First-principles data

| compound | system | functional | remark | energy relative to the wurtzite phase [meV per formula unit] |
|---|---|---|---|---|
| halite-type Al0.67Sc0.33N with indium replacing 16.7% of the host cations | fully relaxed, single Al24Sc16In8N48 SQS | LDA | the same calculation in r2SCAN+rVV10 missed its lab check | 93.2 |
| sphalerite-structure AlN:(Mg,Sn) with 12.5 at.% Mg and 12.5 at.% Sn relative to all cations | fully relaxed, single Al36Mg6Sn6N48 SQS | r²SCAN | not checked against measurements | 18.2 |